At the r2SCAN ΔSCF on r2SCAN+rVV10 geometries level, a Cl atom (bonded to Hf of the surface; accepting an H bond from O; Cl-surface Hf 2.60 Å) of reacted Si2Cl6 (split into Cl4Si2 (on O) and 2 × Cl (on Hf)) on hydroxylated m-HfO₂(-111) with 2.3 terminal OH, 2.3 bridging OH and 2.3 H₂O per nm² (adsorbate coverage of 0.76 per nm²) (remark: its lab check passed, but had no case like this; other products may be lower) shows a Cl 2p3/2 BE (vs. E_vac of the adsorbate-free surface, one-point calibration to experiment) of 203.16 eV.